Computed values

Compound, Space group, System, Method, Remark, Result
gas-phase reaction BiH2(NHMe) → BiH2 + NHMe, -, -, a collision-limit estimate on PBE0-D3(BJ), not checked against measurements, log10 of the upper-bound first-order rate constant (s⁻¹) in the high-pressure limit at 200 °C -1.6; log10 of the upper-bound first-order rate constant (s⁻¹) in the high-pressure limit at 300 °C 1.8; log10 of the upper-bound first-order rate constant (s⁻¹) in the high-pressure limit at 400 °C 4.2
Ag_4 cluster on the clean ZrN(100) surface, -, "lowest form found, unreacted with the surface", GGA-PBEsol, "the same calculation in r2SCAN+rVV10 missed its lab check; a larger cell may hold a lower, longer shape", Eb = [n E_adatom/slab − E_cluster/slab − (n − 1) E_slab]/n 0.37 eV; E_detach (one atom to an isolated adatom) 0.88 eV; per-atom energy with the bulk metal as zero 0.77 eV; energy released per atom on forming the adsorbed cluster from free gas-phase atoms (positive if exothermic) 2.32 eV; reaction energy for dissociation into adsorbed fragments of 2 and 2 atoms 1.14 eV
IGZO (ZnInGaO₄), R3m, "boron-on-gallium substitution, ordered model, charge +2, B relaxed off the site", GGA-PBEsol, -, boron–oxygen separation for the 5th closest O in the combined coordination environment of B and its unrelaxed site 2.37 Å; radial force constant for the 5th shortest B–O contact (counting O atoms neighbouring B or its unrelaxed site) 2.2 eV/Å²
diamond cubic elemental silicon, -, "substitutional zinc adjacent to substitutional indium, charge 0, spin 1/2, about Cs symmetry, nucleus: Si with 4 Si at 2.35 to 2.36 Å, 3.79 Å from the atom with the most spin, mean of 2 alike", PBEsol on HSE06 geometries, the cell is far too small for this state; the isotropic part lacks core polarization, isotropic hyperfine interaction with the ²⁹Si nucleus -3.75 MHz; anisotropic ²⁹Si hyperfine constant b (A∥ = a + 2b) -2.50 MHz
(101)-oriented α-cristobalite SiO₂ with a single-silanol surface concentration of 4.9 × 10¹⁴ cm⁻², -, "Sn atom (in C6H18N3Sn; bonded to 3 N, and to O of the surface) of the adsorbed product of the step O-H* + Sn(NMe2)4 → O-Sn(NMe2)3* + HNMe2, coverage 0.61 per nm²", r²SCAN ΔSCF on r²SCAN+rVV10 geometries, not checked against measurements; the product may have lower forms, core-level Sn 3d5/2 binding-energy shift (relative to Sn bonded to 4 N in gaseous Sn(NMe2)4) 1.34 eV; initial-state part of the Sn 3d5/2 shift (relative to Sn bonded to 4 N in gaseous Sn(NMe2)4) 1.78 eV; final-state (screening) part of the Sn 3d5/2 shift (relative to Sn bonded to 4 N in gaseous Sn(NMe2)4) -0.44 eV
"SrTiO₃ (perovskite, 4 f.u. cell, 1 Nb in place of Ti, 1 N in place of O)", -, "lowest arrangement found, stress-free, space group P1, pseudocubic axes a ≤ b ≤ c, single domain at 0 K and fixed strain", GGA-PBEsol, "the same calculation in r2SCAN+rVV10 missed its lab check; a very soft mode makes the permittivity uncertain along one axis; functionals disagree on whether it's polar; the cell is polar, so this may be a frozen ferroelectric's response; omits the quantum motion that keeps real SrTiO3 non-polar", lowest principal value of the static dielectric constant κ 43.8; principal static dielectric constant ε2 (ε1 ≤ ε2 ≤ ε3) 530; largest principal static dielectric constant 600
wurtzite gallium mononitride, -, "vacant gallium site adjacent to a tin-on-gallium substitution, net spin 3 μB at charge +1 and 2 μB at charge 0", HISS, the spin is unsure; such values missed their lab check, "classical (Franck-Condon) emission energy for radiative electron capture at charge +1 1.97 eV; vertical optical ionization energy, electron to the conduction band, initial charge state 0 3.45 eV; Eem for hole capture at q = 0 (vertical, if radiative) 0.61 eV; vertical optical ionization energy, hole to the valence band, initial charge state +1 2.09 eV"
H⁺ fragment ion production via e⁻ + BH(NH₂)₂ → B(NH₂)₂ + H⁺ + 2e⁻ in the gas phase, -, -, B2GP-PLYP-D3(BJ)//ωB97X-D3(BJ), not checked against measurements, minimum energy thermochemically required for the reaction at 0 K 18.07 eV
HF-assisted hydrolysis of the Si–O bond in the SiO₂ cluster model Si(OSiH₃)F₂-OSiH₃ in aqueous solution, -, "3 further explicit waters, etchant at 1 mol/L, associative path", ωB97M-V/C-PCM//B3LYP-D4, this method missed its lab check; the change with temperature is unreliable, log10 of the Eyring rate constant per bond (s⁻¹) at 80 °C and 1 M etchant 0.0
uncovered (111) face of CoSi₂ with a terminal silicon–cobalt–silicon trilayer, -, "surface Co atom (bonded to H and 7 Si; 0.5 Å below the adsorbate-free surface's top heavy atom) beside reacted SiH3(NMe2) (split into C2H8NSi (on Co and Si) and H (on Co and Si)), coverage 0.91 per nm²", r²SCAN+rVV10, other products may be lower, Co–H bond length 1.60 Å; smallest bonded Co–Si distance 2.24 Å; distance from Co to its farthest bonded Si neighbor 2.38 Å
B solute at the (202̄1)[12̄10] symmetrical tilt grain boundary in hcp Ru, -, "substituting for Ru 1.2 Å from the boundary plane, one solute atom per 0.72 nm²", r²SCAN, this method missed its lab check, segregation energy with respect to the interstitial solute in bulk Ru (negative if bound) -0.64 eV
LaRuGe₃, I4mm, r2SCAN structure, r²SCAN + Boltzmann transport with a constant mean free path, "this method missed its lab check; the bands' parts of the mean Hall coefficient nearly cancel, so unequal scattering could change even its sign", "initial slope dρ_H/dB of the ordinary Hall resistivity for B ∥ a at 295 K (negative if electron-like) 0.014 ×10⁻¹⁰ m³/C; ordinary Hall coefficient R0 in the low-field limit (T = 295 K, H ∥ c, negative for electrons) 1.80 ×10⁻¹⁰ m³/C; 295 K ordinary Hall coeff. (low field, avg. over directions, − for electrons, + for holes) 0.608 ×10⁻¹⁰ m³/C"
Ga vacancy in freestanding monolayer GaTe, -, -, rev-vdW-DF2, a further charge may be stable, preferred charge state when the Fermi level lies at the middle of the band gap -1 e
gaseous GaH(OMe)2, -, name: hydridodimethoxogallium, r²SCAN-D4//ωB97X-D3(BJ), not checked against measurements, VIE 9.27 eV; adiabatic IP (cation undergoes rearrangement) 8.71 eV; adiabatic electron affinity (AEA) 0.52 eV; anion vertical detachment energy 1.58 eV
wurtzite Al0.67Sc0.33N with Ti on 4.17% of the cation sites and C on 4.17% of the anion sites, -, "stress-free, one quasi-random Al30Sc16Ti2C2N46 cell, lowest unconstrained path found for polarization reversal in 48 formula units", GGA-PBEsol, not checked against measurements, activation barrier for ferroelectric switching 36.4 meV per formula unit
cobalt–tellurium neutral-atom pair in isolation, -, "lowest electronic state found, spin-unrestricted", scalar-relativistic MP2, "less sure, as one determinant describes the pair poorly; unlike r2SCAN's", number of spin-up minus spin-down electrons with the atoms 2 Å apart 1
iridium (Ir), Fm3̄m, "freestanding 0.67 nm (111) film, 3 atomic layers, with 7.8 F atoms/nm² adsorbed in an ordered layer on the top face, 300 K, current along [1-21]", r²SCAN, not checked against measurements, conductance per unit width in the ballistic limit 14.1 G₀/nm; ballistic conductance per unit area 1.63 ×10¹⁵ S/m²; ballistic conductance per area normalized to the bulk value 0.821; electrical conductivity normalized to the bulk value for the same constant relaxation time 0.654; ballistic conductance normalized to the clean-film value in the same crystallographic direction 0.798
a-InZnO (In:Zn = 1:1), -, "O atom (neighbours Zn at 1.98 Å (which has 4 O), Zn at 2.00 Å (4 O), Zn at 2.06 Å (4 O), In at 2.17 Å (5 O); 2.73 Å from the defect) at an O vacancy (charge 0; the missing O was bonded to 3 In; nearest metals In at 1.8 Å, In at 1.9 Å, In at 2.7 Å, Zn at 3.0 Å and Zn at 3.3 Å)", HSE06 on r²SCAN geometries, such values missed their lab check; a learned potential made the glass, ¹⁷O C_Q -2.24 MHz; electric field gradient asymmetry parameter 0.67
gas-phase reaction PH2(NEt2) → PH + HNEt2, -, -, ωB97M-V//PBE0-D3(BJ), not checked against measurements, 298 K reaction enthalpy 211.7 kJ mol⁻¹; reaction free energy at 298 K and 1 bar 166 kJ mol⁻¹; reaction free energy at 500 K and 1 bar 135 kJ mol⁻¹; reaction free energy at 700 K and 1 bar 104 kJ mol⁻¹
reaction 5/2 [AlCl3]2(g) + TiF4(g) + 7/2 H2(g) → TiAl(s) + 4 AlCl2F(g) + 7 HCl(g), -, -, CCSD(T) with measured sublimation enthalpies and rev-vdW-DF2's formation energy of the solid, -, reaction enthalpy at 298 K 9.59 eV
gas-phase formation of Nb(SiHCl₂)Cl₄ and HCl from NbCl₅ and SiH₂Cl₂ by silylation, -, -, transition-state theory with Eckart tunneling on ωB97M-V//ωB97X-D3(BJ), not checked against measurements, decadic logarithm of the reaction rate constant in cm³ per molecule per second at 100 °C in the high-pressure limit -33.1; decadic logarithm of the reaction rate constant in cm³ per molecule per second at 200 °C in the high-pressure limit -29.2; decadic logarithm of the reaction rate constant in cm³ per molecule per second at 300 °C in the high-pressure limit -26.6; decadic logarithm of the reaction rate constant in cm³ per molecule per second at 400 °C in the high-pressure limit -24.8
nickel–cadmium neutral-atom pair in isolation, -, "lowest electronic state found, head-on collision, by centre-of-mass energy", scalar-relativistic PBE0, not checked against measurements, closest-approach distance at 1000 eV 0.613 Å; closest-approach distance at 3000 eV 0.442 Å
Pd₂Al₃, P3̄m1, aluminum-on-palladium antisite defect, r²SCAN, -, defect relaxation volume (135-site supercell) 4.7 Å3; Bader charge of the Al antisite atom 0.06 e
atomic W adlayer on tungsten (110), -, 1.14 nm² cell, optB88-vdW//rev-vdW-DF2, "not checked against measurements; a forced packing, past saturation", "average formation energy per adsorbate with respect to solid W, 15.8 adsorbates/nm² 0.57 eV"